Computed values

compound	space group	functional	formation energy [eV/atom]
TiNi6Pb	#123	BLYP	-0.1
Mg4NiRhRu2Sb4	#23	PET-OMat-S (machine-learned potential)	-0.3